Task: estimate the r²SCAN+rVV10 result for BaSrHgGe in F-43m (remark: doubtful: it includes the strain energy of another functional's geometry).
Answer: formation energy -0.66 eV atom⁻¹